Formula; System; Method; Remark; Result
a-HfO2 (6.7 OH/nm²); "reaction O-H* + HfCl4 → O-HfCl3* + HCl at a full inhibitor layer of butanethiol (bound by BuSH + OH* → C4H9S* + H2O; 3.3 per nm²), less one molecule per cell,, supercell area of 1.19 nm²"; optB88-vdW//r2SCAN+rVV10; "not checked against measurements; an unconfirmed saddle; one patch of a glass that a learned potential made"; "E_TS − E(separated reactants) -0.94 eV; ΔE‡ (from the adsorbed state) 0.77 eV; ΔE_TS, inhibited minus uninhibited surface, each at its best site 0.55 eV"
bare copper(111); "reaction RuCp2 → C10H9Ru* + H* (by C-H scission; RuCp2 = bis(cyclopentadienyl)ruthenium) at a full inhibitor layer of acetic acid (bound by AcOH → C2H3O2* + ½ H2; 6.7 per nm²), less one molecule per cell,, supercell area of 1.48 nm²"; rev-vdW-DF2//r2SCAN+rVV10; "not checked against measurements; an unconfirmed saddle; the inhibitors move aside, over an unknown barrier"; "E_TS − E(separated reactants) 2.22 eV; ΔE‡ (from the adsorbed state) 2.73 eV; ΔE_TS, inhibited minus uninhibited surface, each at its best site 1.76 eV"
bare Co(0001); "reaction HfCl4 → HfCl3* + Cl* at a full inhibitor layer of butanethiol (bound by BuSH → C4H9S* + ½ H2; 6.1 per nm²), less one molecule per cell,, 1.47 nm² cell"; rev-vdW-DF2//r2SCAN+rVV10; "not checked against measurements; from a constrained structure, not a true saddle; the top may be a constrained point on the way into the layer"; "E_TS − E(separated reactants) 0.73 eV; ΔE_TS, inhibited minus uninhibited surface, each at its best site 2.47 eV"
a-SiO2; reaction Si-O + HBr → Si-Br + H-O of one molecule with one Si-O bond, for one representative 1.6 Å Si–O bond, attacked Si coordinated by 4 O, leaving O by 2 Si, Si–O–Si angle 165°; r2SCAN on r2SCAN+rVV10 geometries; "barely checked against measurements; a learned potential made the glass; probably about 0.2 eV too low, to judge by coupled cluster on molecules; the attacked bond doesn't fully break"; "transition-state energy relative to the gas-phase molecule and pristine glass 2.09 eV; activation energy relative to the molecule's lowest-energy state next to the bond 2.24 eV"
bare tungsten(110); "reaction [C5H7O2]* + Mo(NMe2)4 → NMe2* + [C5H7O2]Mo(NMe2)3* (Mo(NMe2)4 = tetrakis(dimethylamido)molybdenum) at a full inhibitor layer of acetylacetone (enol) (bound by Hacac → C5H7O2* + ½ H2; 2.7 per nm²), supercell area of 1.48 nm²"; r2SCAN+rVV10; "not checked against measurements; from a constrained structure, not a true saddle"; "E_TS − E(separated reactants) 3.61 eV; ΔE‡ (from the adsorbed state) 4.34 eV"
NH2/NH-terminated amorphous Si3N4 (4.3 NH2/nm², 4.3 NH/nm²); "reaction [CHO2]* + Mo(CO)6 → [CHO2]Mo(CO)5* + CO at a full inhibitor layer of HCOOH (bound by HCOOH + NH2* → CHO2* + NH3; 4.3 per nm²), less one molecule per cell,, supercell area of 1.16 nm²"; HSE06-D3(BJ)//r2SCAN+rVV10; "not checked against measurements; its edge-sharing tetrahedra may be unusually reactive; one patch of a glass that a learned potential made; the slab has a lower form"; "E_TS − E(separated reactants) 0.61 eV; ΔE‡ (from the adsorbed state) 1.30 eV; reaction energy from the separated reactants to the adsorbed products -0.04 eV; overall energy change of reaction from isolated reactants to isolated products 0.21 eV"
amorphous SiOₓ with x = 1.75 (modelled as Si40O70); reaction Si-O + HF → Si-F + H-O of one molecule with one Si-O bond, at one 1.62 Å bond picked as typical, with the attacked Si bonded to 4 O, and the leaving O to 2 Si at an angle of 135° to the bond; r2SCAN on r2SCAN+rVV10 geometries; "barely checked against measurements; the glass is a bond-switching model; probably about 0.2 eV too low, to judge by coupled cluster on molecules; the attacked bond doesn't fully break; a higher saddle may lie on the way"; "transition-state energy relative to the gas-phase molecule and pristine glass 1.15 eV; activation energy relative to the molecule's lowest-energy state next to the bond 1.49 eV"
a-Al2O3 (7.2 OH/nm²); "reaction O-[C3H9Si]* + Hf(NMe2)4 → O-Hf(NMe2)3* + [C3H9Si]NMe2 (Hf(NMe2)4 = tetrakis(dimethylamido)hafnium) at a full inhibitor layer of (dimethylamino)trimethylsilane (bound by SiMe3(NMe2) + H* → SiC3H9* + C2H7N; 2.7 per nm²), supercell area of 1.11 nm²"; r2SCAN+rVV10; "not checked against measurements; from a constrained structure, not a true saddle; one patch of a glass that a learned potential made; the slab has a lower form; the true top may be higher"; "E_TS − E(separated reactants) 1.43 eV; ΔE‡ (from the adsorbed state) 2.22 eV"
amorphous SiCN:H with a hydrogen content of 39 at.% (simulation cell Si36N22C28H54); reaction Si-C + CH3OH → Si-OCH3 + H-C of one molecule with one Si-C bond, for one representative 1.87 Å Si–C bond, attacked Si coordinated by 1 N and 3 C, leaving C by 2 H and 2 Si, at 105°, 113° and 117° to the breaking bond; r2SCAN on r2SCAN+rVV10 geometries; "barely checked against measurements; the glass is a bond-switching model; probably about 0.2 eV too low, to judge by coupled cluster on molecules"; "transition-state energy relative to the gas-phase molecule and pristine glass 2.75 eV; activation energy relative to the molecule's lowest-energy state next to the bond 2.98 eV"
bare Ru(0001); "reaction TaCl5 → TaCl4* + Cl* at a full inhibitor layer of aniline (bound by aniline → C6H6N* + ½ H2; 1.9 per nm²), 1.57 nm² cell"; rev-vdW-DF2//r2SCAN+rVV10; "not checked against measurements; a higher saddle may lie on the way; the inhibitors move aside, over an unknown barrier"; "E_TS − E(separated reactants) -2.08 eV; ΔE‡ (from the adsorbed state) 0.13 eV; ΔE_TS, inhibited minus uninhibited surface, each at its best site 1.27 eV"
Cu2O(100) surface bearing 5.6 bridging OH groups per nm², representing the native oxide of copper; reaction O-H* + AlMe2(OiPr) → O-AlMe2* + iPrOH (AlMe2(OiPr) = isopropoxodimethylaluminium), supercell area of 1.43 nm²; HSE06-D3(BJ)//r2SCAN+rVV10; r2SCAN+rVV10 missed its lab check on barriers; E_TS − E(separated reactants) -1.37 eV
bare TiN(100); "reaction [CHO2]* + MoO2Cl2 → Cl* + [CHO2]MoO2Cl* at a full inhibitor layer of HCOOH (bound by HCOOH → CHO2* + ½ H2; 5.6 per nm²), 1.78 nm² cell"; optB88-vdW//r2SCAN+rVV10; "not checked against measurements; from a constrained structure, not a true saddle; the constraint may raise the top"; "E_TS − E(separated reactants) 0.26 eV; ΔE‡ (from the adsorbed state) 0.88 eV"
bare platinum(111); "reaction Hf(MeCp)2Me2 → C14H19Hf* + H* (by C-H scission; Hf(MeCp)2Me2 = dimethylbis(methylcyclopentadienyl)hafnium), supercell area of 1.07 nm²"; rev-vdW-DF2//r2SCAN+rVV10; "r2SCAN+rVV10 missed its lab check on barriers; a lower path may exist; its electronic state is in doubt"; E_TS − E(separated reactants) -1.36 eV
silicon-rich hydrogenated amorphous silicon nitride (SiN:H) with 13% H (modelled as Si52N56H16); reaction Si-N + NH3 → Si-NH2 + H-N of one molecule with one Si-N bond, mean over 3 typical bonds; rev-vdW-DF2 on r2SCAN+rVV10 geometries; "barely checked against measurements; the glass is a bond-switching model; probably about 0.2 eV too low, to judge by coupled cluster on molecules; many such bonds gave no path; at some sites the attacked bond doesn't fully break; at some sites it includes a lasting rearrangement of the glass; at some sites a higher saddle may lie on the way"; transition-state energy relative to the gas-phase molecule and pristine glass 2.51 eV
methyl-terminated OSG (SiCOH) with Me/Si = 1.0 (Si22C22O33H66 cell); reaction Si-O + H2O → Si-OH + H-O of one molecule with one Si-O bond, mean value for 3 representative bonds; r2SCAN on r2SCAN+rVV10 geometries; "barely checked against measurements; the glass is a bond-switching model; probably about 0.2 eV too low, to judge by coupled cluster on molecules"; "transition-state energy relative to the gas-phase molecule and pristine glass 1.44 eV; activation energy relative to the molecule's lowest-energy state next to the bond 1.62 eV"
OSG (SiCOH) with a Si-CH2-Si to Si-O-Si ratio of 1:3 (Si32C16O48H32 cell); reaction Si-O + HF → Si-F + H-O of one molecule with one Si-O bond, mean value for 3 representative bonds; rev-vdW-DF2 on r2SCAN+rVV10 geometries; "barely checked against measurements; the glass is a bond-switching model; probably about 0.2 eV too low, to judge by coupled cluster on molecules"; "transition-state energy relative to the gas-phase molecule and pristine glass 1.03 eV; activation energy relative to the molecule's lowest-energy state next to the bond 1.46 eV"
FSG dielectric (SiOF) with [F] = 7 at.% (Si36F8O68); reaction Si-F + H2O → Si-OH + HF of one molecule with one Si-F bond, single representative bond, r = 1.58 Å, attacked Si: r(Si-F) = 1.58 Å, r(Si-O) = 1.60/1.61/1.61 Å, leaving F: bound to 1 Si; rev-vdW-DF2 on r2SCAN+rVV10 geometries; "barely checked against measurements; the glass is a bond-switching model; probably about 0.2 eV too low, to judge by coupled cluster on molecules"; "transition-state energy relative to the gas-phase molecule and pristine glass 0.83 eV; activation energy relative to the molecule's lowest-energy state next to the bond 0.70 eV"
a-MoO3 surface (4.1 OH nm⁻²) representing the native oxide of molybdenum; "reaction MoCl5 → MoCl4* + Cl* at a full inhibitor layer of aniline (bound by aniline + OH* → C6H6N* + H2O; 2.7 per nm²), less one molecule per cell,, supercell area of 1.46 nm²"; r2SCAN+rVV10; "not checked against measurements; a structure isn't fully relaxed; from a constrained structure, not a true saddle; one patch of a glass that a learned potential made"; "E_TS − E(separated reactants) -0.70 eV; ΔE‡ (from the adsorbed state) 1.17 eV; ΔE_TS, inhibited minus uninhibited surface, each at its best site 0.07 eV"
bare molybdenum(110); "reaction GaMe3 → GaMe2* + Me* (GaMe3 = trimethylgallium) at a full inhibitor layer of butanethiol (bound by BuSH → C4H9S* + ½ H2; 5.9 per nm²), supercell area of 1.54 nm²"; rev-vdW-DF2//r2SCAN+rVV10; "not checked against measurements; a higher saddle may lie on the way; the inhibitors move aside, over an unknown barrier; the top may be a constrained point on the way into the layer"; E_TS − E(separated reactants) 2.13 eV
amorphous Si2N2O surface model with NH2, OH and NH groups at respective areal densities of 1.7, 3.4 and 3.4 nm⁻²; "reaction O-H* + MoCl5 → O-MoCl4* + HCl at a full inhibitor layer of (dimethylamino)trimethylsilane (bound by SiMe3(NMe2) + H* → SiC3H9* + C2H7N; 2.5 per nm²), supercell area of 1.18 nm²"; optB88-vdW//r2SCAN+rVV10; "not checked against measurements; its edge-sharing tetrahedra may be unusually reactive; one patch of a glass that a learned potential made; the slab has a lower form"; "E_TS − E(separated reactants) 1.81 eV; ΔE‡ (from the adsorbed state) 2.56 eV; ΔE_TS, inhibited minus uninhibited surface, each at its best site 2.75 eV; reaction energy from the separated reactants to the adsorbed products 1.27 eV; overall energy change of reaction from isolated reactants to isolated products 1.00 eV"
wurtzite CoO(0001) with 5.7 bridging OH per nm² (a model of native cobalt oxide); "reaction [C4H9S]* + Hf(NMe2)4 → NMe2* + [C4H9S]Hf(NMe2)3 (Hf(NMe2)4 = tetrakis(dimethylamido)hafnium) at a full inhibitor layer of butanethiol (bound by BuSH + OH* → C4H9S* + H2O; 5.7 per nm²), supercell area of 1.40 nm²"; r2SCAN+rVV10; "not checked against measurements; from a constrained structure, not a true saddle"; "E_TS − E(separated reactants) 7.07 eV; ΔE‡ (from the adsorbed state) 7.64 eV"
a-Ta2O5 (4.7 OH/nm²); "reaction O-H* + MoCl5 → O-MoCl4* + HCl at a full inhibitor layer of bis(dimethylamino)dimethylsilane (bound by SiMe2(NMe2)2 + H* → SiC4H12N* + C2H7N; 3.1 per nm²), less one molecule per cell,, supercell area of 1.27 nm²"; optB88-vdW//r2SCAN+rVV10; "not checked against measurements; an unconfirmed saddle; one patch of a glass that a learned potential made; other bonds change too; the slab has a lower form"; "E_TS − E(separated reactants) -0.79 eV; ΔE_TS, inhibited minus uninhibited surface, each at its best site 1.32 eV"